Calculated properties

When an In atom (bonded to 6 O at 2.07 to 2.34 Å) in amorphous In-Ga-Zn oxide (In:Ga:Zn = 1:3:2) (defect-free, quenched sample 6) is calculated with r2SCAN with semicore states (remark: such values missed their lab check, which had only other elements; a learned potential made the glass), the ¹¹⁵In C_Q is 187 MHz.
When a Ga atom (bonded to 4 N at 1.85 to 1.99 Å; 2.5 Å from the defect's centre; 1.6 Å into the GaN from the interface at the N face (000-1) of GaN) at a Si dangling bond (backed by three N) (charge +1; 0.6 Å into the amorphous Si3N4 from the interface at the N face (000-1) of GaN) in a stack of Si₃N₄ on the polar planes of GaN is calculated with HSE06 ΔSCF (remark: atoms' shifts narrowly missed their lab check; one small model of the interface), the Ga 2p binding energy shift referenced to the average in the interior of defect-free GaN is 0.93 eV.
When gallium on the hafnium site near the interface of a-HfO₂ on a-InGa₃Zn₂O₈ (z = 1.9 Å into a-HfO₂ (z = 0 at interface 1), bonding neighbors: 6 O) is calculated with HISS (remark: one site in one model; involves a charge at which the stack's own anions bond to each other; not converged with the cell's size; the same calculation in HSE06 missed its lab check), the (+1/-1) charge transition level above the VBM of amorphous InGa₃Zn₂O₈ is 2.32 eV.
When the aqueous cleavage of the Ge-Si bond of Ge(OH)3-SiH3 (a cluster model of SiGe) by acid hydrolysis with H3O⁺ (3 further explicit waters, etchant at 1 mol/L, dissociative path) is calculated with r2SCAN-D4/SMD//B3LYP-D4 (remark: this method missed its lab check; no saddle was found, so a constrained structure stands in for it; probably too high, as the hydronium must stay beside the bond), the G_rel of the second TS (H transfer and Ge–O bond formation, 25 °C, zero at the isolated reactants) is 172.1 kJ mol⁻¹.
When the etch step *Ga + *NH2 + HI(g) → *Ga-I + NH3(g) (HI turning NH2 into NH3) on NH₂- and H-covered (101̄0) face of GaN (one NH₂ on each topmost gallium, one H on each topmost nitrogen) (A_cell = 0.99 nm²) is calculated with r2SCAN+rVV10, the Ga-I distance in the product between the atoms that were meant to bond is 4.03 Å.
We ran PBE0-D3(BJ)/SMD//B3LYP-D4 on the aqueous cleavage of the Si-N bond of the silicon oxynitride cluster model Si(OSiH₃)₂(NH₂)-NHSiH₃ by HF with H₃PO₄ (3 additional explicit water molecules, 1 M preassociated etchant, associative pathway) (remark: this method missed its lab check; probably overstates the barrier, as another protonated group would leave first; ωB97M-V's Si-N barriers are far below those from measured etch rates) and found that its overall free-energy barrier ΔG‡ (25 °C, largest climb from the reactants or any earlier minimum) is 71.1 kJ mol⁻¹ and its per-bond log10 TST rate (rate in s⁻¹) for 1 M preassociated etchant at T = 25 °C is 0.3.
When the open step along [11-2] on the (111) surface of CoSi2 (fluorite structure, unreconstructed, terrace ending in a whole Si-Co-Si layer, one layer high, from the vicinal (597) surface with terraces 13.2 Å wide, third lowest-energy edge termination in PBEsol at midway chemical potentials, whose least coordinated atom is Co with 4 neighbours, with 1 fewer Si atom per period than the crystal and its terraces would have) is calculated with GGA-PBEsol (remark: the same calculation in r2SCAN+rVV10 missed its lab check), the ledge energy per edge period with μ at the mean of its pure-element bounds is 2212 meV, the step line energy at the midpoint of the chemical potential range bounded by the pure elements is 340.0 meV/Å, the cobalt-rich step-edge formation energy per repeat (μ_Co at its pure-element value) is 1775 meV and the silicon-rich step-edge formation energy per repeat (μ_Si at its pure-element value) is 2650 meV.
We ran rev-vdW-DF2 on H₂* → 2 H* on Me-amd-precovered Ir(111) (2.5 Me-amd nm⁻²) (1.61 nm² cell, Me-amd: N,N'-dimethylacetamidinate) (remark: this method missed its lab check on clean surfaces' barriers; the saddle is mainly another motion than the bond's breaking) and found that its reaction barrier measured from the adsorbed reactant is 0.23 eV, its Ea,rev (from separately adsorbed products) is 1.11 eV and its transition-state energy referenced to the vapour-phase reactant is 0.13 eV.
We ran PBEsol on HSE06 geometries on interstitial Mo in α-Al2O3 (space group R-3c) (charge +1, spin 1/2, about Ci symmetry, nucleus: Al with 6 O at 1.83 to 2.00 Å, 2.85 Å from the atom with the most spin, mean of 2 alike) (remark: the isotropic part lacks core polarization) and found that its isotropic hyperfine parameter a for ²⁷Al is 8.40 MHz and its ²⁷Al anisotropic hyperfine constant b (A∥ = a + 2b) is 0.63 MHz.
When the Si–Ti complex (Si_Hf–Ti_Hf) in monoclinic HfO₂ (space group P2₁/c, #14) (charge +1, spin 1/2, about C1 symmetry, nucleus: Si with 5 O at 1.70 to 1.88 Å, part of the defect, 1.77 Å from the atom with the most spin) is calculated with r2SCAN on HSE06 geometries (remark: a lower, rearranged state exists; the isotropic part lacks core polarization), the ²⁹Si Fermi contact term is 17.8 MHz and the anisotropic part b of the silicon-29 hyperfine interaction (where A∥ = a + 2b) is -0.52 MHz.
When the band of the O-H stretch of OH bonded to Hf and two Zr (one mode per cell) at the reacting site after the step O-H* + HfCl4 → O-HfCl3* + HCl on hydroxylated (001)-oriented monoclinic ZrO₂ surface with 7.5 × 10¹⁴ bridging OH/cm² (1.1 nm² per periodic cell) is calculated with rev-vdW-DF2 (remark: not checked against measurements; the product may have lower forms), the absolute IR intensity A per cell (E-field perpendicular to the surface) is 0.6 km/mol.
We ran ωB97X-D3(BJ) on the reactant complex of the gas-phase protolysis TaH3Cp2 + CH3CH2OH → TaH2(CH3CH2O)Cp2 + H2 (total electron spin 0) and found that its d(Ta–H) for the bond broken by the reaction is 1.76 Å, its tantalum-hydrogen bond order from Mayer analysis for the bond that the reaction breaks is 0.85, its d(H–O) for the bond broken by the reaction is 0.97 Å, its hydrogen-oxygen bond order from Mayer analysis for the bond that the reaction breaks is 0.90, its d(Ta–O) for the bond formed by the reaction is 3.74 Å and its Mayer bond order of the new Ta–O bond made by the reaction is 0.00.
When the Cu–H complex (Cu_Ga–Hᵢ) in zinc-blende GaAs (space group F4̄3m, #216) (total spin moment of 1 μB in the 0 charge state and 0 μB in the -1 charge state) is calculated with DD-r2SCAN (remark: such barriers missed their lab check, and real ones can be far lower), the height of the crossing point above the initial-state minimum in the configuration coordinate diagram, electron capture at q = 0 is 2.29 eV and the hole capture barrier from Marcus theory (initial charge state -1) is 0.11 eV.
When a B-for-O substitution in wurtzite ZnO (relaxed off-site B, interstitial–vacancy-like configuration, defect charge +3) is calculated with r²SCAN, the minimum principal value of the onsite force-constant tensor Φii of the boron atom is 13.1 eV/Å², the middle eigenvalue of the on-site force-constant matrix of B is 35.4 eV/Å² and the largest eigenvalue of the on-site force-constant matrix of B is 47.0 eV/Å².
We ran HSE06 ΔSCF on r2SCAN geometries on La on Hf's site next to a vacancy of O in HfSiO4 (space group I41/amd) (charge +1, atom: O with 2 Si at 1.66 to 1.75 Å and 1 Hf at 2.30 Å, 4.2 Å from the defect) (remark: such values missed their lab check) and found that its O 1s core-level binding energy shift from the defect-free crystal is 1.63 eV.
We ran r2SCAN+rVV10 on the reaction Y-O-H* + Sn(NMe2)4 → Y-O-Sn(NMe2)3* + HNMe2 (next cycle's ligand exchange; following O-H* + YCp3 → O-Y(C5H5)2* + CpH and then O-Y(C5H5)2* + H2O → O-Y(C5H5)(OH)* + CpH and then O-Y(C5H5)(OH)* + H2O → O-Y(OH)2* + CpH; the grafted Y is bonded to three O and one OH of the surface) on OH-terminated α-cristobalite SiO₂(101) with 4.9 OH nm⁻² as single silanols (A_cell = 1.63 nm²) (remark: this method missed its lab check on barriers; a barrierless path may exist; a surface group had already gained or lost an atom, unlike in the equation; the starting fragment isn't quite the equation's) and found that its activation energy Ea measured from the adsorbed state is 0.34 eV, its energy of the transition state with respect to the infinitely separated reactants is -1.61 eV, its reverse barrier from the adsorbed products is 1.16 eV and its overall Ea (max. rise from any state to a later state, incl. desorption) is 1.12 eV.